As at the Ge position (site 7 of 8) in SnGe4Si [P3m1] (sublattice concentration 1/24) was studied in GGA-PBE (remark: doubtful), where its substitution energy equals 0.35 eV.
ScIn3Te4 (100) [I-42m] (4.1 Å thick film) was studied in DFT-LDA, where its ionization potential equals 5.20 eV.
Within rVV10, a two-dimensional (2D) nanosheet of WTe2 [R3m] (1L) is found to have an ionization potential of 4.82 eV.
Within revPBE+D3(BJ), a neutral As vacancy in B2AsSb [R3m] (supercell of 28 atoms) (remark: doubtful) is found to have a net spin moment of the cell of 1 μB and a largest spin moment on one atom of 0.552 μB.
Within GGA-PBE, AuAg3 (0001) [P63/mmc] (7.2 Å thick film) (remark: doubtful) is found to have a density of states within about 0.2 eV of the Fermi level of 0.476 states/eV per atom.
Within GGA-PBE, Ba at the Sc position in cubic ScN (sublattice concentration 1/16) is found to have a lattice constant a of 4.601 Å, a mean distance from the doped site to its 6 nearest neighbours of 2.504 Å and a change in volume per atom of 5.660 %.
TaNiAl2 (100) [I-4m2] (7.5 Å thick film) was studied in DFT-LDA, where its mean distance to the nearest neighbour equals 2.489 Å, its distance between the film's outermost nuclei equals 6.087 Å and its shortest distance between two atoms equals 2.390 Å.
Within MEAM (force field), hcp Ni (10-10) (4.2 Å thick film) is found to have a surface energy of 1.65 J/m². In experiments on Ni (Fm-3m), the mean surface energy is 1.9 J/m² (solid-vapour, near melting point).
The (11-20) surface of GaAlN2 [P3m1] (7.9 Å film) was studied in HSE06@PBE, where its calculated band gap equals 3.42 eV.
Within revPBE, In3P2Sb (11-20) [P3m1] (8.6 Å thick film) is found to have an ionization potential of 4.74 eV.
Within r²SCAN+D3(BJ), In3GaS4 [Pm] is found to have a mean electron effective mass of 0.20 electron masses.
Within SevenNet-l3i5 (machine-learned potential), the (001) surface of rock-salt TiN [Fm-3m] (18.9 Å film) is found to have a surface energy of 1.64 J/m².
A two-dimensional (2D) nanosheet of CrIBr2 was studied in WC (remark: doubtful: it includes the strain energy of another functional's geometry), where its energy of mixing from CrI3 and CrBr3 as such sheets equals 6.286 meV/atom.
As3P [Cm] was studied in PET-OMAD-S (machine-learned potential) (remark: doubtful: it includes the strain energy of another functional's geometry), where its formation energy equals 0.05 eV per atom.
Within PBE+D4, a neutral Ga antisite on the Te site (site 1 of 4) in a sheet of Ga3Te2Se (supercell size: 36 atoms, reference: pure elements) (remark: doubtful: it includes the strain energy of another functional's geometry) is found to have a formation energy of 2.21 eV.
MgHg4S5 [I-4m2] was studied in GGA-PBEsol, where its shear modulus (Hill average) equals 15.90 GPa, its Young's modulus (Hill average) equals 43.78 GPa, its elastic constant C11 equals 88.01 GPa, its elastic constant C12 equals 38.94 GPa, its elastic constant C13 equals 53.23 GPa and its elastic constant C33 equals 67.58 GPa.